Formula & Symmetry & System & Functional & Remark & Result \\
\hline
amorphous InGaZnO4 & - & In atom (with a share of the trapped electrons; neighbours O at 2.20, 2.25, 2.41 and 2.44 Å; nearest metal Zn at 2.67 Å; 2.06 Å from the defect) at an O vacancy holding one H (charge -1; as H on metal; the missing O was bonded to 2 In, 1 Ga and 1 Zn; nearest metals In at 2.1 Å, Ga at 2.1 Å, Zn at 2.2 Å, In at 2.3 Å and Zn at 3.3 Å) & r2SCAN & a learned potential made the glass; it may ionize in a larger cell; metals trap two of the electrons, and in HSE06 such forms are almost never as stable as charge +1 & excess s-electron population in the atomic sphere over that of the same atom in the absence of the defect 0.30 \\
amorphous SiO2 surface with an OH density of 4.1 nm⁻² & - & Si2H6 adsorbed, 1.45 nm² cell, gas at 10 Pa & transition-state theory on optB88-vdW//r2SCAN+rVV10 & not checked against measurements; one patch of a glass that a learned potential made; the slab has a lower form & log10 of the equilibrium fractional coverage by the intact molecule at 250 °C, ignoring reactions -5.2 \\
MgCp2 adsorbed on hydroxylated α-Al2O3(0001), with 15.3 bridging OH per nm² & - & coverage 0.73 per nm², intact & ωB97M-V//r2SCAN+rVV10 & not checked against measurements; partly dissociated, with a bond stretched by over 18% & adsorption energy (negative if bound) -0.83 eV \\
clean (0001) surface of ruthenium & - & reaction [C4H9S]* + Ru(tmm)(CO)3 → [C4H9S]Ru(tmm)(CO)2* + CO (Ru(tmm)(CO)3 = tricarbonyl(trimethylenemethane)ruthenium) at a full inhibitor layer of butanethiol (bound by BuSH → C4H9S* + ½ H2; 5.7 per nm²), less one molecule per cell,, 1.57 nm² cell & optB88-vdW//r2SCAN+rVV10 & not checked against measurements; from a constrained structure, not a true saddle; the true top may be higher & E_TS relative to the separated reactants 1.31 eV; energy barrier with respect to the adsorbed state 2.00 eV \\
binding of C2O4²⁻ to [Cu(C2O4)(H2O)4] in water to give [Cu(C2O4)2(H2O)]²⁻ and 3 H2O & - & ligand, in any protonation state: oxalate & ωB97M-V/SMD//B3LYP-D4 with no outer waters & this method missed its lab check; the method's mean absolute error on like measurements is 8.1 log units & log10 of the stability constant at 25 °C 14.2; ΔG° of reaction at 25 °C -81.3 kJ mol⁻¹ \\
near-interface Si dangling bond with two C and one N back-bonds at nitrided SiO2 on 4H-SiC(11-20) & - & 0.6 Å into the 4H-SiC from interface 2, total charge 0, reaction: Si• + H2 → Si-H + H & RPBE & one path at one site in one model; the same calculation in HSE06 missed its lab check & formation energy of the initial state from the neutral dangling bond and gas-phase H2 0.72 eV; energy of the separated products relative to the separated reactants 0.87 eV \\
the reaction Co(CH2CHCH2)(CO)3* → Co(CO)3* + CH2CHCH2* on Si-terminated CoSi2(111) & - & - & rev-vdW-DF2 & this method missed its lab check; DFT didn't follow the whole path & TS energy vs. gas-phase reactant 0.31 eV \\
C15 TaV2 & Fd-3m & r2SCAN structure & r2SCAN + Boltzmann transport with a constant mean free path & this method missed its lab check & ordinary low-field Hall coefficient R_H at 295 K (negative for electrons) 2.81 ×10⁻¹⁰ m³/C \\
single gas-phase pair of neutral Na and Kr atoms & - & lowest electronic state found, classical scattering by the repulsive part of the potential, by centre-of-mass energy & scalar-relativistic LDA & not checked against measurements & momentum-transfer cross section at 100 eV 3.30 Å²; momentum-transfer cross section at 300 eV 1.83 Å²; momentum-transfer cross section at 1000 eV 0.901 Å²; momentum-transfer cross section at 3000 eV 0.406 Å² \\
gas-phase dissociative ionization e⁻ + BMe2(OSiH3) → BMe(OSiH3)⁺ + CH3 + 2 e⁻ & - & - & B2GP-PLYP-D3(BJ)//ωB97X-D3(BJ) & not checked against measurements & minimum energy thermochemically required for the reaction at 0 K 9.73 eV \\
β-Si3N4(0001) surface with 6.0 NH2/nm² and 6.0 NH/nm² & - & reaction N-SiH3* + NH3 → N-SiH2(NH2)* + H2 (co-reactant's ligand exchange; following N-H* + SiH3(NiPr2) → N-SiH3* + HNiPr2; the grafted Si is bonded to one NH of the surface), 1.50 nm² cell & transition-state theory on RPBE//r2SCAN+rVV10 & r2SCAN+rVV10 missed its lab check on barriers & log10 r (r in s⁻¹ per free site), from the gas phase at 1 Torr and 100 °C -21.4; log10 r (r in s⁻¹ per free site), from the gas phase at 1 Torr and 200 °C -16.8; log10 r (r in s⁻¹ per free site), from the gas phase at 1 Torr and 300 °C -13.8; log10 r (r in s⁻¹ per free site), from the gas phase at 1 Torr and 400 °C -11.7 \\
ordered Hf0.5Zr0.5O2 & P-1, No. 2 & point defect Ta_i, an ordered alloy & r2SCAN & this charge state isn't settled & closest tantalum–oxygen distance, charge state +3 2.03 Å \\
Ruddlesden-Popper Sr3Ti2O7 & - & stress-free, space group I4/mmm, the ideal Ruddlesden-Popper cell's axes a ≤ b & LDA & not checked against measurements & average M–X–M angle between connected octahedra 178.5 degrees \\
reaction Ir(CH2CHCH2)3(g) → Ir(s) + 21/4 C(s) + 15/4 CH4(g) & - & - & RPBE//rev-vdW-DF2 & this method missed its lab check, putting depositions too far uphill & reaction energy (electronic) -5.03 eV; Gibbs free energy of reaction at 200 °C and 1 bar partial pressure of each gas -6.76 eV; Gibbs free energy of reaction at 300 °C and 1 bar partial pressure of each gas -7.09 eV; Gibbs free energy of reaction at 400 °C and 1 bar partial pressure of each gas -7.40 eV \\
gallium-doped ZrO2, monoclinic P21/c polymorph, 12.5% cation-site substitution, 3.12% of O sites vacant as compensation & - & clamped to the polar phase's (111) plane at -2% biaxial strain, in its own lowest orientation, one quasi-random Zr28Ga4O62 cell & PBEsol & not checked against measurements; the monoclinic phase is strongly distorted & mean strain-clamped static permittivity, electronic plus ionic 22.5; clamped out-of-plane static permittivity, long axis ≈55° and twofold axis ≈55° from the film normal, normal within its acute angle 21.5; average high-frequency dielectric constant ε_∞ 5.13; smallest eigenvalue of the static ε_r tensor at zero strain change 17.2; intermediate principal value of the clamped static dielectric tensor 22.2; greatest principal value of the static relative permittivity tensor at zero strain change 28.1 \\
amorphous In-Ga oxide (In:Ga = 1:1) & - & O atom (bonded to 3 In and 1 Ga at 1.85 to 2.24 Å), defect-free, quenched sample 1 & r2SCAN with semicore states & such values missed their lab check; a learned potential made the glass & electric quadrupole coupling constant C_Q of the O-17 nucleus 4.58 MHz \\
HBr* → Br* + H* on Al-terminated Al3Ta(110) & - & - & harmonic transition-state theory on r2SCAN+rVV10//rev-vdW-DF2 & the same calculation in rev-vdW-DF2 missed its lab check on barriers; a lower minimum than the products' lies just after the saddle & log10 of the site-normalized backward rate constant in s⁻¹ at unit coverages, 300 °C 0.8 \\
gas-phase ion-pair formation e⁻ + TaF4(OtBu) → TaF3(OtBu)⁺ + F⁻ + e⁻ & - & - & PBE0-D3(BJ)//ωB97X-D3(BJ) & not checked against measurements & minimum energy thermochemically required for the reaction at 0 K 9.01 eV \\
a-In–Ga–Zn–O with cation ratio In:Ga:Zn = 3:1:2 & - & O atom (bonded to 1 In, 1 Ga and 2 Zn; 3.10 Å from the defect) at interstitial H (charge -1; as H on metal; nearest metals Zn at 1.7 Å, In at 2.0 Å, Ga at 2.9 Å, Zn at 2.9 Å and Zn at 3.2 Å) & r2SCAN & not checked against measurements; a learned potential made the glass; usually not the lowest form at this charge; without the cell's charged background, about 0.2 eV higher per unit of positive charge; with the core hole its sign may differ & initial-state O 1s core-level binding energy shift relative to the O average in the defect-free film 0.44 eV; O 1s binding energy shift in the initial-state approximation, relative to the same atom without the defect 0.02 eV \\
splitting of surface-bound HfNCl2 into surface-bound HfCl2 and one nitrogen adatom on the hafnium/nitrogen-terminated (100) face of HfN & - & - & RPBE//rev-vdW-DF2 & the program warned about an electronic state & activation energy from the adsorbed reactant 3.12 eV \\
rock salt AlN with Ca on 25% of the cation sites and Ta on 12.5% of the cation sites & - & stress-free, one quasi-random Al30Ca12Ta6N48 cell & r2SCAN+rVV10 & not checked against measurements & unit-cell dimension a 4.405 Å \\
trigonal tellurium & - & point defect Ni_i & HSE06 & - & closest nickel–tellurium distance, charge state +1 2.61 Å; closest nickel–tellurium distance, charge state 0 2.52 Å \\
cleavage of Pt(CH3)(CO)* into Pt(CH3)* and CO* on PtSi(011) terminated by Si (axis convention b < a < c) & - & - & rev-vdW-DF2 & this method missed its lab check; a pose with a barely broken bond is lower & activation energy from the adsorbed reactant 0.99 eV \\
an isolated pair of neutral F and Tl atoms & - & lowest electronic state found, relative to the separate atoms & scalar-relativistic Hartree-Fock & not checked against measurements & interatomic potential energy U(r) at r = 0.6 Å 631.7 eV; interatomic potential energy U(r) at r = 0.7 Å 369.1 eV; interatomic potential energy U(r) at r = 0.8 Å 223.9 eV \\
dissociation of adsorbed Ni(PF3)3 into adsorbed Ni(PF3)2 and PF3 on the Si-terminated NiSi2(111) surface & - & - & rev-vdW-DF2 & the saddle has no imaginary mode on a rigid slab & transition-state Ni–P bond length for the bond being broken 2.72 Å; Q_ads^TS (Bader, net) -0.28 e; ZPE correction to E_a,fwd -0.02 eV \\
dissociative (e,2e) reaction of gas-phase POF3 leading to neutral POF2 and the F⁺ ion & - & - & ωB97M-V//ωB97X-D3(BJ) & not checked against measurements & minimum energy thermochemically required for the reaction at 0 K 23.48 eV \\
gaseous Mo(NMe2)4 & - & name: tetrakis(dimethylamido)molybdenum & binary-encounter-Bethe (BEB) theory on Hartree-Fock orbitals with an ωB97M-V threshold & not checked against measurements; its ionization threshold is unsure; Hartree-Fock's electronic state may differ from DFT's & total electron-impact ionization cross section Q_ion(50 eV) 35.3 Å²; total electron-impact ionization cross section Q_ion(70 eV) 37.4 Å²; total electron-impact ionization cross section Q_ion(100 eV) 36.5 Å²; total electron-impact ionization cross section Q_ion(200 eV) 29.1 Å²; total electron-impact ionization cross section Q_ion(500 eV) 17.1 Å²; total electron-impact ionization cross section Q_ion(1000 eV) 10.4 Å² \\
gas-phase reaction Mo(Me-amd)3 + NH3 → Mo(NH2)(Me-amd)2 + HMe-amd & - & Me-amd: N,N'-dimethylacetamidinato & ωB97M-V//PBE0-D3(BJ) & not checked against measurements; a ground state's spin is unsure & ΔH_rxn at 298 K 102.6 kJ mol⁻¹; Gibbs free energy of reaction at 298 K and 1 bar 92 kJ mol⁻¹; Gibbs free energy of reaction at 500 K and 1 bar 81 kJ mol⁻¹; Gibbs free energy of reaction at 700 K and 1 bar 69 kJ mol⁻¹ \\
gaseous ZrCl(NH2)3⁻ & - & doublet, anion of: triamidochlorozirconium & ωB97X-D3(BJ) & the ion is at best metastable & net Hirshfeld charge on the Zr atom 0.34 e; net Hirshfeld charge on the Cl atom -0.43 e; least positive Hirshfeld partial charge on an amido (NH2) ligand -0.31 e; most positive Hirshfeld partial charge on a single amido (NH₂) ligand -0.30 e; Hirshfeld N_α − N_β for the Zr atom 0.87; Hirshfeld N_α − N_β for the Cl atom 0.04 \\
non-crystalline HfO2 & - & reaction Hf-O + HBr → Hf-Br + H-O of one molecule with one Hf-O bond, at one 2.21 Å bond picked for a low transition state, with the attacked Hf bonded to 7 O, and the leaving O to 3 Hf at angles of 93° and 122° to the bond & PBE0-D3(BJ) on r2SCAN+rVV10 geometries & a learned potential made the glass & computed E_g(Γ) before the molecule arrives 6.33 eV \\
gas-phase protolysis WH2Cp2 + CH3OH → WH(CH3O)Cp2 + H2 & - & - & transition-state theory with Eckart tunneling on r2SCAN-D4//ωB97X-D3(BJ) & the same calculation in ωB97M-V missed its lab check on rates & log10 of the high-pressure-limit rate constant (cm³ molecule⁻¹ s⁻¹) at 100 °C -42.0; log10 of the high-pressure-limit rate constant (cm³ molecule⁻¹ s⁻¹) at 200 °C -36.2; log10 of the high-pressure-limit rate constant (cm³ molecule⁻¹ s⁻¹) at 300 °C -32.3; log10 of the high-pressure-limit rate constant (cm³ molecule⁻¹ s⁻¹) at 400 °C -29.5 \\
Pt(MeCp)Me3 adsorbed on W(110), with half a layer of O in threefold hollows (2×1) & - & coverage 0.88 per nm², intact & r2SCAN+rVV10 & - & d_min(C_ads···W_surf), nonbonded 3.17 Å; largest change in Pt–C bond distance upon adsorption 0.029 Å; largest-magnitude change in C-C bond length on adsorption (signed) 0.015 Å \\